tetragonal ordered Ba0.25Sr1.75TiTcO6 in P4/mmm, #123 / Slack's formula on r²SCAN's elastic constants / lattice thermal conductivity at 300 K by Slack's formula 8.3 W/(m K)
triclinic Cl7I2Sb in P-1, #2 / Slack's formula on optB86b-vdW's elastic constants / lattice thermal conductivity at 300 K by Slack's formula 0.1 W/(m K)
rhombohedral B2O6SrZr in R-3c, #167 / Slack's formula on r²SCAN's elastic constants / lattice thermal conductivity at 300 K by Slack's formula 2.0 W/(m K)